DFT results

transition-state theory on rev-vdW-DF2//r2SCAN+rVV10 gives the reaction MoCl5 → MoCl4* + Cl* at a full inhibitor layer of 1,2,4-triazole (bound by triazole → C2H3N3*; 2.6 per nm²) on clean molybdenum (110) surface (surface cell area 1.54 nm², p = 10 Pa) (remark: not checked against measurements; an upper limit; with estimated vibrations) a log10 γ (γ = reaction probability per collision) at 400 °C of 0.0.
transition-state theory with Eckart tunneling on ωB97M-V//ωB97X-D3(BJ) gives gas-phase abstraction from MoOF4 by SiCl3 to form MoOF3 and SiCl3F (remark: not checked against measurements; part of the path wasn't followed, so the barrier may be higher; overstated, as the saddle lies below the reactants) a high-pressure-limit log₁₀(reaction efficiency per collision) at 100 °C of -4.3, a high-pressure-limit log₁₀(reaction efficiency per collision) at 200 °C of -4.6, a high-pressure-limit log₁₀(reaction efficiency per collision) at 300 °C of -4.7 and a high-pressure-limit log₁₀(reaction efficiency per collision) at 400 °C of -4.8.
transition-state theory on rev-vdW-DF2//r2SCAN+rVV10 gives the reaction [C4H9S]* + MoCl5 → Cl* + [C4H9S]MoCl4 at a full inhibitor layer of butanethiol (bound by BuSH + OH* → C4H9S* + H2O; 5.6 per nm²) on Cu2O(100) slab with 5.6 bridge-bonded OH per nm² (native Cu oxide model) (surface cell area 1.43 nm², p = 10 Pa) (remark: not checked against measurements; a higher saddle may lie on the way; a surface atom is drawn up, over an unknown barrier; from a constrained structure, not a true saddle; includes a rearrangement of the surface; the top may be a constrained point on the way into the layer; with estimated vibrations) a log10 γ (γ = reaction probability per collision) at 400 °C of -20.8.
transition-state theory on r2SCAN+rVV10 gives the reaction [C4H12NSi]* + Mo(PhEt)2 → [C4H12NSi]Mo(PhEt)* + PhEt (Mo(PhEt)2 = bis(ethylbenzene)molybdenum) at a full inhibitor layer of bis(dimethylamino)dimethylsilane (bound by SiMe2(NMe2)2 + H* → SiC4H12N* + C2H7N; 1.8 per nm²) on a-Al2O3 (7.2 OH/nm²) (surface cell area 1.11 nm², p = 10 Pa) (remark: not checked against measurements; from a constrained structure, not a true saddle; one patch of a glass that a learned potential made; the slab has a lower form; with estimated vibrations) a log10 γ (γ = reaction probability per collision) at 250 °C of -21.8.